| Formula | System | Method | Result |
|---|---|---|---|
| Se₂Ta₅ | neutral vacancy on the tantalum sublattice (V_Ta) (next to 14 Ta) in a sheet, cell size N_atoms = 28 | DFT (r2SCAN) | out-of-plane distance between the outermost atoms 8.866 angstrom; average outward displacement of the defect's nearest neighbors -0.034 angstrom; maximum host-atom displacement 0.106 angstrom |
| CF₂Sc₂ | neutral vacancy on the fluorine sublattice (V_F) in a sheet, cell size N_atoms = 35 | DFT-PBEsol | out-of-plane distance between the outermost atoms 4.815 angstrom; average outward displacement of the defect's nearest neighbors 0.127 angstrom; maximum host-atom displacement 0.128 angstrom |
| InS₃Sc | neutral vacancy on the sulfur sublattice (V_S) (next to 2 In and 1 Sc) in a sheet, cell size N_atoms = 20 | hybrid DFT (HSE06) | out-of-plane distance between the outermost atoms 7.344 angstrom; average outward displacement of the defect's nearest neighbors -0.124 angstrom; maximum host-atom displacement 0.376 angstrom |
| MoReS₆Ta | neutral vacancy on the sulfur sublattice (V_S) (next to 1 Re and 2 Ta) in a sheet, cell size N_atoms = 27 | DFT (r2SCAN) | out-of-plane distance between the outermost atoms 3.236 angstrom; average outward displacement of the defect's nearest neighbors -0.007 angstrom; maximum host-atom displacement 0.099 angstrom |
| Br₂S₂Zr | antimony incorporated on the sulfur sublattice (Sb_S) (site 1 of 2) in a sheet, 8.33% Sb-doped | hybrid DFT (HSE06) | out-of-plane distance between the outermost atoms 4.530 angstrom; d_avg (doped site to nearest atom) 2.385 angstrom; areal strain based on area per atom 1.665 % |
| AsClTe | neutral arsenic on the tellurium site (As_Te) in a sheet, cell size N_atoms = 36 | DFT-PBEsol | out-of-plane distance between the outermost atoms 3.264 angstrom; average outward displacement of the defect's nearest neighbors -0.126 angstrom; maximum host-atom displacement 0.350 angstrom |
| ZrTiI4 | neutral Zr vacancy in a sheet, 36-atom cell | DFT (r2SCAN) | out-of-plane distance between the outermost atoms 4.361 angstrom; average outward displacement of the defect's nearest neighbors -0.016 angstrom; maximum host-atom displacement 0.436 angstrom |
| Ta₂Te₃ | neutral vacancy on the tantalum sublattice (V_Ta) (11-fold site) in a sheet, cell size N_atoms = 30 | DFT (r2SCAN) | out-of-plane distance between the outermost atoms 4.215 angstrom; average outward displacement of the defect's nearest neighbors 0.043 angstrom; maximum host-atom displacement 0.352 angstrom |